{"formula": "substitutional V on the Nb site at the 180° (11-20) domain wall of LiNbO3 (R3c)", "case": "Y wall, defect charge 0, fractional position (0.5, 0.5, 0.5) in the non-polar parent's rhombohedral cell, areal density one defect per 82 Å²", "xc": "r²SCAN+rVV10", "d_min(V) at the lowest-energy domain-wall site [Å]": 1.72, "QB(V), lowest-energy site at the wall [e]": 2.35, "minimum V bond length in the lower-energy domain [Å]": 1.72, "Bader charge of V in its preferred domain [e]": 2.35}